First-principles data

| Formula | Symmetry | Case | Functional | Remark | Result |
|---|---|---|---|---|---|
| monoclinic Li2ZnSnSe4 (lithium zinc tin selenide) | Pc | Sn-site Cr | hybrid DFT (HSE06) | - | transition level above valence band (0/-1) 1.35 eV; transition level below conduction band (0/-1) 1.23 eV; transition level above valence band (-1/-2) 2.43 eV; transition level below conduction band (-1/-2) 0.14 eV |
| triclinic Mg4TiN4 (magnesium titanium nitride) | P-1 | Mg-site Cr, 2i site at (0.25, 0.74, 0.5) | hybrid DFT (HSE06) | - | transition level above valence band (+2/+1) 1.02 eV; transition level below conduction band (+2/+1) 1.76 eV; transition level above valence band (+1/0) 2.11 eV; transition level below conduction band (+1/0) 0.67 eV |
| GaN (gallium nitride) | - | N-site P | hybrid DFT (HSE06) | - | transition level above valence band (+1/0) 0.16 eV; transition level below conduction band (+1/0) 3.04 eV |
| monoclinic hafnium oxide | - | O interstitial | DFT (r2SCAN) | - | transition level above valence band (+2/+1) -0.01 eV; transition level above valence band (+1/0) 0.31 eV; transition level above valence band (0/-2) 1.65 eV |
| K3(SeO4)F | I4/mcm | Sm on K's site, site 8h at 0.19 0.69 0 | r²SCAN with HSE06 band edges | further charges may be stable; 4f levels left out | transition level above valence band (+2/0) 3.95 eV; transition level below conduction band (+2/0) 2.27 eV |
| orthorhombic Li3BS3 (lithium orthothioborate) | Pnma | S-site Cl, on the 8d position, fractional coordinates 0.08, 0.59, 0.24 | hybrid DFT (HSE06) | - | transition level above valence band (+1/0) 3.08 eV; transition level below conduction band (+1/0) 1.05 eV; transition level above valence band (0/-1) 3.18 eV; transition level below conduction band (0/-1) 0.95 eV |
| tetragonal MgCdSn2As4 (magnesium cadmium tin arsenide) | I-4 | Cd-site Li | r²SCAN+rVV10 with HSE06 band edges | - | transition level above valence band (0/-1) 0.02 eV; transition level below conduction band (0/-1) 0.82 eV |
| rhombohedral HgIn4As4Se | R3m | Se-site F | hybrid DFT (HSE06) | - | transition level above valence band (+1/0) 0.30 eV; transition level below conduction band (+1/0) 0.00 eV |
| SrAu2O4 | I41/a | interstitial H | hybrid DFT (HSE06) | - | transition level above valence band (+1/-1) 2.42 eV; transition level below conduction band (+1/-1) 0.83 eV |
| Ca2TiSnSi2O10 | P-1 | Al on Si's site | DD-RSH-CAM | - | transition level above valence band (0/-1) 2.23 eV; transition level below conduction band (0/-1) 4.86 eV |
| monoclinic BiMgVO5 (bismuth magnesium vanadium oxide) | P21/c | O-site F, 4e site (0.24, 0.03, 0.98) | r²SCAN with HSE06 band edges | further charges may be stable | transition level above valence band (+1/0) 3.07 eV; transition level below conduction band (+1/0) 1.33 eV |
| Ca3SiO | Pnma | interstitial H | hybrid DFT (HSE06) | - | transition level above valence band (+1/0) 0.61 eV; transition level below conduction band (+1/0) 0.00 eV |
| rhombohedral YZnPO | R-3m | Y antisite on the Zn site | r²SCAN with HSE06 band edges | - | transition level above valence band (-1/-2) 2.01 eV; transition level below conduction band (-1/-2) 0.04 eV |
| brownmillerite dicalcium aluminate | - | O monovacancy, 8c site (0.01, 0.75, 0.24) | DD-RSH-CAM | further charges may be stable | transition level above valence band (+2/+1) 4.33 eV; transition level below conduction band (+2/+1) 2.81 eV; transition level above valence band (+1/0) 5.07 eV; transition level below conduction band (+1/0) 2.07 eV |
| trigonal AlSiP | P3m1 | P-site Se, 1b position, fractional coordinates 1/3, 2/3, 0.09 | hybrid DFT (HSE06) | - | transition level above valence band (+1/0) 1.61 eV; transition level below conduction band (+1/0) 0.04 eV |
| AgSnO(AsO4) | C2/c | As on Sn's site | DD-RSH-CAM | - | transition level above valence band (+1/-1) 3.36 eV; transition level below conduction band (+1/-1) 0.61 eV |
| trigonal MgZnSeS | P3m1 | S monovacancy | DD-RSH-CAM | further charges may be stable | transition level above valence band (+2/0) 2.62 eV; transition level below conduction band (+2/0) 1.04 eV |
| chalcopyrite BeGeP2 | - | P interstitial | r²SCAN with HSE06 band edges | - | transition level above valence band (+1/0) 0.92 eV; transition level below conduction band (+1/0) 0.69 eV; transition level above valence band (0/-1) 1.02 eV; transition level below conduction band (0/-1) 0.59 eV |
| cubic yttrium oxide | Ia-3 | Al–Ge complex (Al_Y–Ge_Y) | DFT (r2SCAN) | - | transition level above valence band (+2/+1) 0.24 eV; transition level above valence band (+1/-1) 2.85 eV |
| monoclinic ZrO2 | P21/c | Si on O's site, site 4e at 0.43 0.17 0.66 | hybrid DFT (HSE06) | further charges may be stable | transition level above valence band (+4/+2) 3.39 eV; transition level below conduction band (+4/+2) 1.86 eV; transition level above valence band (+2/0) 4.32 eV; transition level below conduction band (+2/0) 0.94 eV; transition level above valence band (0/-2) 4.67 eV; transition level below conduction band (0/-2) 0.59 eV |
| β-magnesium molybdate | C2/m | Mo-site Nb, 4i site at (0.27, 0, 0.91) | r²SCAN with HSE06 band edges | - | transition level above valence band (0/-1) 2.02 eV; transition level below conduction band (0/-1) 3.17 eV |
| zinc-blende InP | F-43m | Be on In's site next to C on P's site | DFT (r2SCAN) | Be_In–C_P(+3) has rearranged away from the named sites | transition level above valence band (+3/-1) -0.04 eV |
| Sn(SeO3)2 | P21/c | O vacancy, site 4e at 0.28 0.16 0.2 | hybrid DFT (HSE06) | - | transition level above valence band (-1/-2) 3.93 eV; transition level below conduction band (-1/-2) 1.02 eV |
| SrTiSiO5 | C2/c | N on O's site, site 8f at 0.19 0.43 0.9 | hybrid DFT (HSE06) | further charges may be stable | transition level above valence band (+3/+2) 1.36 eV; transition level below conduction band (+3/+2) 3.17 eV; transition level above valence band (+2/+1) 2.30 eV; transition level below conduction band (+2/+1) 2.22 eV; transition level above valence band (+1/-1) 2.33 eV; transition level below conduction band (+1/-1) 2.19 eV |
| orthorhombic LaPS | Pnma | S monovacancy, 4c site (0.01, 0.25, 0.31) | hybrid DFT (HSE06) | - | transition level above valence band (+2/+1) 0.67 eV; transition level below conduction band (+2/+1) 0.07 eV; transition level above valence band (+1/0) 0.72 eV; transition level below conduction band (+1/0) 0.02 eV |
| triclinic ordered In0.25Ga1.75O3 | P-1 | Ga monovacancy, 2i site at (0.16, 0.67, 0.05) | r²SCAN with HSE06 band edges | - | transition level above valence band (+3/+2) 0.88 eV; transition level below conduction band (+3/+2) 3.06 eV; transition level above valence band (+2/+1) 1.29 eV; transition level below conduction band (+2/+1) 2.65 eV; transition level above valence band (+1/0) 1.51 eV; transition level below conduction band (+1/0) 2.43 eV |
| monoclinic Mg6Se5S | C2/m | Mg interstitial | r²SCAN with HSE06 band edges | further charges may be stable | transition level above valence band (+2/+1) 2.61 eV; transition level below conduction band (+2/+1) 0.17 eV |
| monoclinic Zn2WO4 (zinc tungsten oxide) | C2/c | Zn-site Li | hybrid DFT (HSE06) | - | transition level above valence band (+1/-1) 1.01 eV; transition level below conduction band (+1/-1) 0.86 eV |
| anticotunnite lithium oxide | - | O-site C | r²SCAN with HSE06 band edges | further charges may be stable | transition level above valence band (+4/+2) 1.63 eV; transition level below conduction band (+4/+2) 5.86 eV; transition level above valence band (+2/0) 2.32 eV; transition level below conduction band (+2/0) 5.17 eV; transition level above valence band (0/-1) 3.73 eV; transition level below conduction band (0/-1) 3.76 eV |
| rhombohedral Y2(CN2)3 (yttrium carbodiimide) | R-3c | N-site O | hybrid DFT (HSE06) | - | transition level above valence band (+1/-1) 3.38 eV; transition level below conduction band (+1/-1) 1.85 eV |
| rhombohedral HgCdSeS | R3m | Hg monovacancy | DD-RSH-CAM | further charges may be stable | transition level above valence band (+2/0) 0.45 eV; transition level below conduction band (+2/0) 0.47 eV; transition level above valence band (0/-2) 0.61 eV; transition level below conduction band (0/-2) 0.30 eV |
| zinc-blende MgSe | F-43m | Li on Mg's site | r²SCAN+rVV10 with HSE06 band edges | further charges may be stable | transition level above valence band (0/-1) 1.25 eV; transition level below conduction band (0/-1) 2.41 eV |